DFT results

Formula, Space group, System, Theory, Result
Al4Cu3NdO12, "Im-3, cubic", temperature: 300, Boltzmann equation in the hybrid HSE06, "mean width of the phonons, as a share of their frequency, at 300 K by the Boltzmann equation in HSE06 0.66 %"
AsMn3N, "P-4m2, tetragonal", -, r2SCAN, density 6.09 g/cm³; energy above competing phases 58 meV/atom; cohesive energy 3.92 eV/atom; states at Fermi level 0.13 per eV per atom